At the optB88-vdW//rev-vdW-DF2 level, the reaction Ti(CH3CH(CH3)O)(CH3C(CH3)O)* → Ti(CH3CH(CH3)O)* + CH3C(CH3)O* on Al-terminated γ-TiAl(110) (remark: the same calculation in rev-vdW-DF2 missed its lab check) shows an activation energy from the adsorbed reactant of 1.55 eV. At the rev-vdW-DF2 level, the reaction Al(C2H5)2(Cp)* → Al(C2H5)(Cp)* + C2H5* on Al/Co-terminated CoAl(110) (remark: the program warned about an electronic state) shows an Al-C bond length in the transition state (breaking bond) of 2.46 angstrom, a rigid-slab imaginary frequency at the first-order saddle point, given as a positive number of 88 cm⁻¹, a net QTAIM charge on the adsorbate in the transition state of -0.66 e and an E_ZPE(TS) − E_ZPE(IS) of -0.03 eV. At the HSE06 (partly with r2SCAN force constants) + T-matrix and Boltzmann transport level, P-site B (B_P) in zinc-blende gallium monophosphide (F-43m) (charge -2, no free-carrier scattering, 1e20 defects/cm³) (remark: the same calculation in r2SCAN missed its lab check on dopants that give free carriers; the defect's scattering is probably a little low) shows a lattice thermal conductivity κL at 300 K for a boundary mean free path of 20 nm of 7.36 W m⁻¹ K⁻¹, a lattice thermal conductivity κL at 300 K for a boundary mean free path of 100 nm of 18.8 W m⁻¹ K⁻¹ and a lattice thermal conductivity κL at 300 K for a boundary mean free path of 1000 nm of 48.0 W m⁻¹ K⁻¹. According to r2SCAN, LuNi4B (P6/mmm) (remark: not checked against measurements) has a total Fermi surface area, summed over both spins of 20.6 Å⁻², an average Fermi velocity of 4.41 ×10⁵ m/s and a DOS at EF of 0.372 states/(eV atom). At the r2SCAN with HSE06 band edges level, Al on Li's site in ferroelectric LiNbO3 (R3c) (remark: a further charge may be stable) shows a highest stable charge q of 2 e and a lowest stable charge state q of 0.00 e. At the scalar-relativistic ωB97M-V level, an isolated pair of neutral S and As atoms (lowest electronic state found, head-on collision, by centre-of-mass energy) (remark: not checked against measurements) shows a closest-approach distance at 1000 eV of 0.509 angstrom and a closest-approach distance at 3000 eV of 0.3355 angstrom. According to transition-state theory on optB88-vdW//r2SCAN+rVV10, the reaction O-H* + SiH3Cl → O-SiH3* + HCl on methylated amorphous SiO2 with 2.8 Si-CH3/nm² and 1.4 OH/nm² (model of SiOCH) (1.45 nm² cell, gas at 10 Pa) (remark: r2SCAN+rVV10 missed its lab check on sticking probabilities; one patch of a glass that a learned potential made; the slab may have a lower form) has a log10 of net reaction events per site per second at 150 °C, disregarding competing reactions of -7.0, a log10 of net reaction events per site per second at 250 °C, disregarding competing reactions of -5.6, a log10 of net reaction events per site per second at 350 °C, disregarding competing reactions of -4.6 and a log10 of net reaction events per site per second at 450 °C, disregarding competing reactions of -3.8. At the HSE06//r2SCAN+rVV10 level, hydroxylated bixbyite In2O3(111) with a bridging OH coverage of 3.4 per nm², in which 3.4 OH per nm² have been replaced by F (1.78 nm² cell) shows a vacuum-level shift ΔE_vac from the unmodified surface, with the slab-interior potential as reference of 1.54 eV. At the RPBE level, Ir(111) under 1.5% of biaxial tension shows a work function φ of 5.31 eV. According to harmonic transition-state theory on optB88-vdW//rev-vdW-DF2, the reaction dmbd* → CH3C(CH)C(CH2)CH3* + H* on Ru(10-15) (dmbd: 2,3-dimethylbutadiene) (remark: the same calculation in rev-vdW-DF2 missed its lab check on barriers) has a lg(k_fwd/s⁻¹) at 200 °C of 5.0, a lg(k_fwd/s⁻¹) at 300 °C of 6.4, a lg(k_fwd/s⁻¹) at 400 °C of 7.5, a log10 of the reverse rate constant in s⁻¹ at 300 °C, per site at unit coverages of 7.7 and a log10 of the reaction probability per incident gas molecule at 300 °C of 0.0. At the rev-vdW-DF2 level, an ordered monolayer of the phosphonic acid C6H7O3P (R-PO(OH)2 → RPO3H* + ½ H2, R = phenyl) on Cu(111) (clean surface) (5.21 molecules per nm², 2 per cell) (remark: this kind of calculation missed its lab check) shows a SAM thickness (uncoated surface's top atom to molecules' top atom, H atoms excluded) of 7.2 angstrom. At the ωB97M-V//PBE0-D3(BJ) level, the gas-phase reaction Ru(tBu-amd)2(CO)2 + NH3 → Ru(NH2)(tBu-amd)(CO)2 + HtBu-amd (tBu-amd: N,N'-di-tert-butylacetamidinato) (remark: not checked against measurements) shows a ΔH_298K for the reaction of 134.1 kJ mol⁻¹, a ΔG_rxn at 298 K and 1 bar of 109 kJ mol⁻¹, a ΔG_rxn at 500 K and 1 bar of 91 kJ mol⁻¹ and a ΔG_rxn at 700 K and 1 bar of 74 kJ mol⁻¹. At the ωB97M-V/C-PCM//B3LYP-D4 level, the aqueous cleavage of the Ga-P bond of Ga(OH)2(H2O)-PH2 (a cluster model of GaP) by HF (6 further explicit waters, etchant at 1 mol/L, a path on which the metal first binds the new group) (remark: this method missed its lab check; includes the metal's uptake of water; the metal may hold too few waters) shows a relative Gibbs energy of the pre-reactive complex (25 °C, separated reactants as zero) of -23.3 kJ mol⁻¹, a G_rel of the 1st TS (forming Ga–F bond, 25 °C, zero at separated reactants) of 2.0 kJ mol⁻¹, a ΔG of the first intermediate (bond unbroken, new non-aqua ligand on the metal) vs. separated reactants at 25 °C of -39.7 kJ mol⁻¹, a ΔG‡ of TS2 (2 H transfers) measured from the separated reactants at 25 °C of 37.6 kJ mol⁻¹, a free energy of intermediate 2, with the bond unbroken and a new non-aqua ligand on the metal centre, relative to the isolated reactants at 25 °C of -25.7 kJ mol⁻¹ and a Gibbs energy ΔG of the post-reactive complex relative to the reactants at infinite separation (25 °C) of -36.4 kJ mol⁻¹. According to dielectric-dependent r2SCAN hybrid on r2SCAN geometries, the perfect dislocation of pure screw character in zinc telluride (ZnTe) (F-43m) (Burgers vector 1/2⟨110⟩, line along ⟨110⟩, lowest core structure found, dipole array with cores 21 Å apart) (remark: the same calculation in HSE06 missed its lab check) has a highest occupied electronic state referenced to the bulk valence band edge (bulk Eg = 2.5 eV) of 0.13 eV and a lowest unoccupied state above the bulk valence band maximum, for a bulk band gap of 2.5 eV of 2.37 eV. According to HSE06, Br on Se's site in 2H-MoSe2 (P63/mmc) (remark: this method missed its lab check) has a (+/0) level relative to the valence band maximum of 0.93 eV and a (+/0) level's depth below the conduction band minimum of 0.48 eV. According to RPBE//rev-vdW-DF2, the reaction Ni(CO)4* → Ni(CO)3* + CO* on Ni/Si-terminated NiSi(111) precovered with 2.6 H per nm² (1.16 nm² cell) (remark: only an estimate, as no saddle converged) has an ETS − E(gas-phase reactant) of 0.55 eV.